Computed values

r²SCAN+rVV10 run on hydroxylated monoclinic HfO2(-111) surface (2.3 terminal OH/nm², 2.3 bridging OH/nm²), surface Hf atom (bonded to 6 O, and to O of the adsorbate; 1.8 Å below the adsorbate-free surface's top heavy atom) beside intact adsorbed COS, coverage 0.76 per nm² (remark: at best metastable, as a reacted form is lower) finished: minimum Hf–O bond length = 2.03 Å, maximum bond distance r_max(Hf–O) = 2.39 Å, surface–adsorbate Hf–O bond length = 2.27 Å